1. Cd3SSeTe (No. 156): LDA (remark: doubtful: it includes the strain energy of another functional's geometry) E_f -0.49 eV/atom
2. LiInSe2 (Pna21): r²SCAN E_f -1.06 eV/atom
3. lead selenide (PbSe) (No. 63), ultrathin sheet, 1 layer thick: LDA (remark: doubtful: it includes the strain energy of another functional's geometry) E_f -0.35 eV/atom
4. InGaAlBP4 (No. 8): LDA (remark: doubtful: it includes the strain energy of another functional's geometry) E_f -0.22 eV/atom
5. AgCu2Sn intermetallic (No. 63): PBEsol E_f 0.02 eV/atom
6. L11 PtPd (R-3m): PET-OMat-S (machine-learned potential) E_f -0.05 eV/atom
7. Li2ScTa (Pmm2): LDA E_f 0.36 eV/atom
8. ordered In0.6Ga0.4P (No. 119): PET-OMAD-S (machine-learned potential) E_f -0.26 eV/atom
9. indium gallium aluminum nitride (In2GaAl3N6) (No. 8): PBEsol E_f -0.80 eV/atom
10. Ti2CuAl intermetallic (No. 123): LDA (remark: doubtful: it includes the strain energy of another functional's geometry) E_f -0.24 eV/atom
11. KSn4P3O12 (No. 161): PBEsol E_f -1.92 eV/atom
12. CoAg intermetallic (No. 187): LDA (remark: doubtful: it includes the strain energy of another functional's geometry) E_f 0.52 eV/atom